DFT results

Calculations on one He atom in amorphous GeS2 with PBE0-D3(BJ) on r2SCAN+rVV10 geometries (remark: not checked against measurements; a learned potential made the glass; in some cells a lower path may be missing) yield a median activation energy of permeability for 5 model cells (peak of the lowest-barrier path across the glass, gas-phase reference) of 0.24 eV and a median diffusion barrier over 5 cells (highest point on the lowest-barrier path through the glass, relative to the lowest-energy site) of 0.27 eV.
Calculations on the gas-phase reaction TiMe4 + H2O → TiMe3(OH) + CH4 with transition-state theory on ωB97M(2)//PBE0-D3(BJ) (remark: not checked against measurements; the barrier from the reactants' complex may be much higher) yield a log10 k_eff (s⁻¹) per molecule at 100 Pa co-reactant pressure and 200 °C of 1.1, a log10 k_eff (s⁻¹) per molecule at 100 Pa co-reactant pressure and 300 °C of 1.4 and a log10 k_eff (s⁻¹) per molecule at 100 Pa co-reactant pressure and 400 °C of 1.7.
Calculations on HfCl4 adsorbed on a full inhibitor layer of benzotriazole (bound by benzotriazole → C6H4N3* + ½ H2; 4.7 per nm²) on Cu (111), bare (1.48 nm² supercell, gas pressure 10 Pa) with transition-state theory on r2SCAN+rVV10 (remark: not checked against measurements; with estimated vibrations) yield a log10 θeq of the intact molecule at 250 °C, neglecting reactions of -10.2.
With r2SCAN meta-GGA, we obtain for an O atom (bonded to 2 In and 1 Ga; 3.41 Å from the defect) at interstitial H (charge +1; as a hydroxyl; nearest metals Zn at 2.6 Å, In at 2.7 Å, In at 2.8 Å, Ga at 3.2 Å and Ga at 3.2 Å) in low-density amorphous InGaZnO4 (5.53 g/cm³) (remark: not checked against measurements; a learned potential made the glass; includes a lasting rearrangement of the glass; without the cell's charged background, about 0.2 eV higher per unit of positive charge; with the core hole its sign may differ) an O 1s binding energy shift without final-state effects, relative to the O average in the defect-free film of 0.14 eV and an initial-state chemical shift of the O 1s XPS binding energy from the same atom's defect-free value of 0.05 eV.
Calculations on a single Ru adatom on Mo(110) with Mg in a quarter of its top layer with transition-state theory on RPBE with r2SCAN+rVV10's prefactor (remark: not checked against measurements; the added element's arrangement is assumed) yield a Γ_hop per path in the easiest direction at 25 °C of 2.2e-15 s⁻¹, a Γ_hop per path in the easiest direction at 100 °C of 6e-10 s⁻¹, a Γ_hop per path in the easiest direction at 250 °C of 0.00094 s⁻¹ and a Γ_hop per path in the easiest direction at 400 °C of 2.5 s⁻¹.
With optB88-vdW//rev-vdW-DF2, we obtain for POF3* → PF3* + O* on Ru(0001) (remark: not checked against measurements) an energy change of the surface reaction, each species adsorbed on its own of -1.15 eV.
With r2SCAN ΔSCF on r2SCAN+rVV10 geometries, we obtain for a surface F atom (bonded to Hf; 0.5 Å below the adsorbate-free surface's top heavy atom) beside intact adsorbed MoO2Cl2 on HfO2(-111) (monoclinic, fluorinated, F coverage 18.3 nm⁻²) (adsorption density 0.76 nm⁻²) (remark: its lab check passed, but had no case like this; the surface is metastable, as it has a lower form; a bond of the surface opens) a F 1s binding energy (referenced to the vacuum level of the adsorbate-free surface, calibrated to one measured line) of 691.14 eV.
Calculations on an O atom (bonded to 2 In and 1 Zn; 3.85 Å from the defect) at an O vacancy holding two H (charge +2; as one H on metal and a hydroxyl; the missing O was bonded to 2 In and 2 Zn; nearest metals Zn at 1.9 Å, In at 2.2 Å, In at 2.2 Å, Zn at 2.6 Å and Zn at 3.5 Å) in amorphous In-Ga-Zn oxide (In:Ga:Zn = 2:1:1) with LAK on r2SCAN geometries (remark: such values missed their lab check; a learned potential made the glass) yield a C_Q (e²qQ/h) of ¹⁷O of 5.41 MHz.
Calculations on the gas-phase dissociative ionization e⁻ + c-C4H7F → C4H6F (SMILES F[C]1CCC1) + H⁺ + 2 e⁻ (parent molecule: fluorocyclobutane) with CCSD(T)//ωB97X-D3(BJ) yield a thermodynamic threshold energy at 0 K of 17.84 eV.
With PBE0-D3(BJ)//ωB97X-D3(BJ), we obtain for gaseous C2N2 (name: cyanogen) (remark: this method's mean absolute error is over its lab check's limit) an adiabatic electron affinity of 0.59 eV.
With r2SCAN meta-GGA, we obtain for the asymmetric 50.1° grain boundary (2 -3 0)/(-2 8 -7) (Σ39) in CsCl-type NiAl an areal excess volume of 0.34 Å, a nearest-neighbor Al-Al distance (shortest) of 2.56 Å, a shortest Al-Ni contact of 2.26 Å and a nearest-neighbor Ni-Ni distance (shortest) of 2.41 Å.
With r2SCAN+rVV10, we obtain for a parallel bilayer of InSe with its upper layer shifted 1/6 of the cell's long diagonal from AbbA AbbA stacking (at -4% biaxial strain, sites lettered from the bottom, anions in capitals, AbbA BccB is at 1/3) (remark: not checked against measurements) a total energy relative to the AbbA BccB-stacked bilayer of 43.79 meV per unit cell, a spacing of the atomic planes bounding the van der Waals gap of 3.561 Å and an electrostatic potential step Δφ across the slab (vacuum above minus below) of -0.6 mV.